The initial uptake of MoCl5 after the inhibitor butanal (100 Pa; a layer with a one-molecule gap in each cell wherever it stays) on clean molybdenum (110) versus OH-terminated amorphous SiO2 (4.1 OH/nm²) (precursor partial pressure 10 Pa) was studied in transition-state theory on r²SCAN+rVV10 (no better than guessing on published processes) (remark: this method missed its lab check on sticking probabilities; first steps on ideal surfaces, not a film's selectivity; one patch of a glass that a learned potential made; the slab has a lower form; this approach missed its lab check on selectivity; uptake on Mo(110) is rough; uptake on SiO2 may be too low), where its log10 of the uptake rate on Mo(110) over that on SiO2 (250 °C) equals 1.0 and its log10 of the uptake rate on Mo(110) over that on SiO2 (400 °C) equals 1.8.